DFT results

Calculations on cubic CoNiCuSi (space group F-43m, #216) with DFT (r2SCAN) yield a calculated band gap E_g of 0.00 eV.
Calculations on orthorhombic HfPdZn (space group Cmcm, #63) with DFT (r2SCAN) yield a 5d-projected electron count per Hf site in the occupied bands of 3.2, a DOS-weighted average of E − E_F over occupied Hf 5d states of -2.62 eV, a 4d-projected electron count per Pd site in the occupied bands of 9.2, a DOS-weighted average of E − E_F over occupied Pd 4d states of -4.27 eV, a 3d-projected electron count per Zn site in the occupied bands of 9.9 and a DOS-weighted average of E − E_F over occupied Zn 3d states of -7.57 eV.
Calculations on rhombohedral Mn2AlC (space group R3m, #160) with r2SCAN+SOC yield a magnetic anisotropy constant K of -0.85 MJ/m³ and a MAE of -0.12 meV per magnetic atom.
Calculations on monoclinic Sr6FeIr2O12 (space group C2/m, #12) with r2SCAN+U yield a 3d-projected electron count per Fe site in the occupied bands of 5.7, a DOS-weighted average of E − E_F over occupied Fe 3d states of -6.58 eV, a 5d-projected electron count per Ir site in the occupied bands of 6.5, a DOS-weighted average of E − E_F over occupied Ir 5d states of -4.43 eV, a 2p-projected electron count per O site in the occupied bands of 5.2 and a DOS-weighted average of E − E_F over occupied O 2p states of -3.60 eV.
With DFT (r2SCAN), we obtain for Y3GaC3 (space group Pmma) a plasma frequency of 3.39 eV, an rms electron group velocity at E_F of 5.09 ×10⁵ m/s, an interconnect figure of merit ρλ of 23.1 ×10⁻¹⁶ Ω m², a minimum plasma frequency of 2.31 eV, a plasma frequency along the direction where it is highest of 3.89 eV and a product of bulk resistivity and mean free path (ρ_0λ) along the optimal axis of 18.5 ×10⁻¹⁶ Ω m².
With DFT (r2SCAN), we obtain for orthorhombic InAsO3 (space group Pnma, #62) a splitting of the top two valence bands of 0.00 eV.
With DFT (r2SCAN), we obtain for monoclinic Nb2V2W3 (space group C2/m, #12) a second-order elastic constant C46 of 7.0 GPa.
With hybrid DFT (HSE06), we obtain for monoclinic RbRa2IrO6 (space group P21/c, #14) a maximum magnitude of the atomic-sphere moment μ(Ir) of 0.80 μ_B and a maximum magnitude of the atomic-sphere moment μ(O) of 0.19 μ_B.